Computed values

With r²SCAN, we obtain for a (110) slab of Cu3Si (Pm-3m) (outermost layer a half-occupied layer of CuSi, subsurface 2 Cu) a work function of 4.79 eV. With r²SCAN, we obtain for a (100) slab of B20 FeGe (outermost layer Ge, subsurface Fe) a work function of 4.49 eV. Calculations on a (111) slab of Tl5Sm3 (Cmcm) (outermost layer Tl, subsurface Tl and Sm) with r²SCAN yield a work function of 3.86 eV. Calculations on a (20-1) slab of Cu3Ca2Si (Cm) (outermost layer CaCu, subsurface Cu) with r²SCAN yield a work function of 2.67 eV.